Calculated properties

According to r²SCAN+rVV10, one CO molecule in a-SiCN:H with 21 at.% H (modeled as Si₄₆N₃₂C₂₆H₂₈) (remark: not checked against measurements; the glass is a bond-switching model; for the intact gas, which may also react with the glass; may be too low, as a cell with no path isn't counted; in some cells the gas reacts beyond the saddle, or counted from a lower form of the glass) has a barrier to diffusion (highest point of the easiest path through the glass, relative to the lowest site, median over 3 cells) of 1.70 eV and a barrier to diffusion with zero-point energy (highest point of the easiest path through the glass, relative to the lowest site, median over 3 cells) of 1.75 eV.
At the r²SCAN on r²SCAN+rVV10 geometries level, one H2O molecule in amorphous HfAl2O5 (at one cell's bottleneck, centred 1.73 Å from the nearest atom of the undisturbed glass, closest contact H to O 1.30 Å) (remark: not checked against measurements; a learned potential made the glass; for the intact gas, which may also react with the glass; counted from a lower form of the glass) shows a barrier to diffusion (highest point of the easiest path through the glass, relative to the lowest site) of 2.09 eV.